HSE06 run on α-gallium nitride, H_i-Cd_Ga complex, in its lowest form at each charge (remark: not checked against measurements) finished: ΔE_f (q = 0) at a hydrostatic volume change ΔV/V_0 = -1.5% = 209 meV, ΔE_f (q = 0) at a hydrostatic volume change ΔV/V_0 = +1.5% = -204 meV, strain-induced shift in formation energy under -2% in-plane biaxial strain on (001), charge state q = 0 = 382 meV, strain-induced shift in formation energy under +2% in-plane biaxial strain on (001), charge state q = 0 = -400 meV, E_form(ε = -1%) − E_form(ε = 0), uniaxial σ ∥ [100], q = 0, lowest-energy orientation = 52 meV, E_form(ε = +1%) − E_form(ε = 0), uniaxial σ ∥ [100], q = 0, lowest-energy orientation = -94 meV
ωB97M-V/SMD//B3LYP-D4 run on the aqueous oxidation of the Si-Si bond of SiH(OSiH3)(SiH3)-SiH3 (a cluster model of silicon's native oxide) by H2O2 with NH3, 3 further explicit waters, etchant at 1 mol/L, its parts already together, multistep oxidation (remark: this method missed its lab check) finished: reactant complex (RC) electronic energy relative to infinitely separated reactants = -29.2 kJ mol⁻¹, E_elec rel. to isolated reactants (TS1, Si-O formation/H transfer) = -18.9 kJ mol⁻¹, electronic energy of the adduct intermediate relative to the separated reactants = -42.8 kJ mol⁻¹, SCF energy of TS2 relative to the separated reactants, Si-O bond making, Si-Si and O-O bond rupture with H transfer = -20.3 kJ mol⁻¹, product complex (PC) electronic energy relative to infinitely separated reactants = -574.7 kJ mol⁻¹